DFT results

1. ScLaAgCu intermetallic (space group F-43m): r²SCAN electronic DOS in a window of about ±0.2 eV centered on the Fermi energy 0.774 states/eV per atom, polarization-averaged intraband plasma energy 4.390 eV, ⟨ρλ⟩ (orientational average) 12.36 10⁻¹⁶ Ω m²
2. Sc2B (scandium boride) (space group R-3m), on the lattice of Y2B: PBEsol+SOC electronic DOS in a window of about ±0.2 eV centered on the Fermi energy 1.024 states/eV per atom
3. W3Fe5 intermetallic (space group P4/mmm), at 4.5 GPa: GGA-PBEsol electronic DOS in a window of about ±0.2 eV centered on the Fermi energy 0.815 states/eV per atom, electron spin polarization in an energy window around EF 3.15 %, maximum site-projected spin moment 1.976 μB
4. Hf2MoN3 (space group Immm): HSE electronic DOS in a window of about ±0.2 eV centered on the Fermi energy 0.256 states/eV per atom
5. LaCoAl5 intermetallic (space group P4/mmm), at 3 GPa: N12-SX electronic DOS in a window of about ±0.2 eV centered on the Fermi energy 0.207 states/eV per atom
6. PdAuIn2 intermetallic (space group P-3m1), +3% biaxial strain in the (0001) plane, other dimensions held: r²SCAN electronic DOS in a window of about ±0.2 eV centered on the Fermi energy 0.408 states/eV per atom, mean magnitude of the group velocity on the Fermi surface 9.482 10⁵ m/s, strain energy 20.73 meV atom⁻¹, half-trace of the in-plane stress tensor (compression negative) 4.769 GPa
7. LaCuO3 (space group R-3c), -1.5% biaxial strain in the (10-10) plane: TM electronic DOS in a window of about ±0.2 eV centered on the Fermi energy 0.265 states/eV per atom
8. Au, -0.75% uniaxial strain along [111]: WC electronic DOS in a window of about ±0.2 eV centered on the Fermi energy 0.278 states/eV per atom, mean magnitude of the group velocity on the Fermi surface 13.76 10⁵ m/s, polarization-averaged intraband plasma energy 9.028 eV, ab-plane unscreened plasma frequency 9.033 eV, Drude plasma energy ħω_p along the c axis 9.020 eV, ⟨ρλ⟩ (orientational average) 8.424 10⁻¹⁶ Ω m² [measured: unstrained Au (Fm-3m): plasma energy = 9 eV, plasma energy = 8.7 eV]
9. Ir2In3 intermetallic (space group P-3m1): LAK electronic DOS in a window of about ±0.2 eV centered on the Fermi energy 0.548 states/eV per atom
10. famatinite Cu3SbS4: r2SCAN+SOC electronic DOS in a window of about ±0.2 eV centered on the Fermi energy 0.150 states/eV per atom
11. Gd2Ni2GeSi (space group P-6m2): HISS electronic DOS in a window of about ±0.2 eV centered on the Fermi energy 0.415 states/eV per atom, electron spin polarization in an energy window around EF -50.17 %, maximum site-projected spin moment 7.088 μB
12. RhSn2 intermetallic (space group Fm-3m), +2% biaxial strain in the (001) plane: HISS electronic DOS in a window of about ±0.2 eV centered on the Fermi energy 0.293 states/eV per atom, mean magnitude of the group velocity on the Fermi surface 10.30 10⁵ m/s, strain energy 8.609 meV atom⁻¹, half-trace of the in-plane stress tensor (compression negative) 3.193 GPa
13. MoNi intermetallic (space group Pmma), +2.25% shear strain between [001] and [100]: r²SCAN electronic DOS in a window of about ±0.2 eV centered on the Fermi energy 0.842 states/eV per atom, mean magnitude of the group velocity on the Fermi surface 3.368 10⁵ m/s, strain energy 2.285 meV atom⁻¹, shear stress τ 2.499 GPa
14. Ti3Ga intermetallic (space group P6_3/mmc), on the lattice of Ti3Sn: r²SCAN electronic DOS in a window of about ±0.2 eV centered on the Fermi energy 0.858 states/eV per atom
15. ZrPtS4 (space group Cm): optB86b-vdW electronic DOS in a window of about ±0.2 eV centered on the Fermi energy 0.358 states/eV per atom
16. CdCu6Si (cadmium copper silicide) (space group P-6m2): HSE electronic DOS in a window of about ±0.2 eV centered on the Fermi energy 0.263 states/eV per atom
17. Nb2VAu intermetallic (space group P4/mmm): WC electronic DOS in a window of about ±0.2 eV centered on the Fermi energy 0.903 states/eV per atom, mean magnitude of the group velocity on the Fermi surface 3.797 10⁵ m/s
18. rutile-type OsO2: HISS electronic DOS in a window of about ±0.2 eV centered on the Fermi energy 0.118 states/eV per atom
19. LiMgPtAs (space group F-43m): TM electronic DOS in a window of about ±0.2 eV centered on the Fermi energy 0.137 states/eV per atom
20. HfMnAu4 intermetallic (space group P4/mmm), at 4 GPa: HSE electronic DOS in a window of about ±0.2 eV centered on the Fermi energy 0.253 states/eV per atom, electron spin polarization in an energy window around EF 18.30 %, maximum site-projected spin moment 4.482 μB
21. ordered Sn0.1Ge0.9 (space group R3m): r²SCAN electronic DOS in a window of about ±0.2 eV centered on the Fermi energy 0.025 states/eV per atom
22. ZrIrCoAl intermetallic (space group F-43m), +2.4% biaxial strain in the (001) plane: HSE electronic DOS in a window of about ±0.2 eV centered on the Fermi energy 0.214 states/eV per atom, electron spin polarization in an energy window around EF 99.98 %, maximum site-projected spin moment 1.640 μB, strain energy 14.10 meV atom⁻¹, half-trace of the in-plane stress tensor (compression negative) 6.235 GPa
23. TaAu intermetallic (space group Cmme): HSE electronic DOS in a window of about ±0.2 eV centered on the Fermi energy 0.568 states/eV per atom, mean magnitude of the group velocity on the Fermi surface 5.626 10⁵ m/s, isotropic shear modulus μ (Hill approximation) 37.89 GPa, VRH Young's modulus 106.3 GPa, ν_VRH 0.403, polycrystalline P-wave velocity 3.618 km/s
24. B19 TiPd (space group Pmma): DFT-LDA electronic DOS in a window of about ±0.2 eV centered on the Fermi energy 1.155 states/eV per atom, mean magnitude of the group velocity on the Fermi surface 2.971 10⁵ m/s
25. TiN (titanium nitride) (space group P6_3/mmc), started as NiAs type: GGA-PBEsol electronic DOS in a window of about ±0.2 eV centered on the Fermi energy 0.441 states/eV per atom, mean magnitude of the group velocity on the Fermi surface 4.073 10⁵ m/s, polarization-averaged intraband plasma energy 4.607 eV, ab-plane unscreened plasma frequency 3.930 eV, Drude plasma energy ħω_p along the c axis 5.726 eV, ⟨ρλ⟩ (orientational average) 10.27 10⁻¹⁶ Ω m² [measured: TiN (Fm-3m): plasma energy = 7 eV]
26. Si2TiS3Se3 (space group P3m1): rVV10 electronic DOS in a window of about ±0.2 eV centered on the Fermi energy 0.103 states/eV per atom, isotropic shear modulus μ (Hill approximation) 24.73 GPa, VRH Young's modulus 61.86 GPa, elastic stiffness coefficient c11 141.6 GPa, elastic stiffness coefficient c12 38.31 GPa, elastic stiffness coefficient c13 12.76 GPa
27. Nb2Co intermetallic (space group I4/mcm): HSE12 electronic DOS in a window of about ±0.2 eV centered on the Fermi energy 0.539 states/eV per atom
28. Sr2BiO2 (strontium bismuth oxide) (space group I4/mmm): r²SCAN electronic DOS in a window of about ±0.2 eV centered on the Fermi energy 0.522 states/eV per atom
29. V2PtSi2 (vanadium platinum silicide) (space group Immm): HISS electronic DOS in a window of about ±0.2 eV centered on the Fermi energy 0.173 states/eV per atom
30. ScZnIn2 intermetallic (space group P4/mmm): TPSS electronic DOS in a window of about ±0.2 eV centered on the Fermi energy 0.334 states/eV per atom, mean magnitude of the group velocity on the Fermi surface 7.787 10⁵ m/s
31. ordered In0.75Ga0.25Bi (space group P-43m): optB88-vdW electronic DOS in a window of about ±0.2 eV centered on the Fermi energy 0.120 states/eV per atom
32. AgAl4 intermetallic (space group R-3m), +2% uniaxial strain along [11-20]: OFR2 electronic DOS in a window of about ±0.2 eV centered on the Fermi energy 0.316 states/eV per atom, strain energy 2.444 meV atom⁻¹, uniaxial stress σ (positive in tension) 2.448 GPa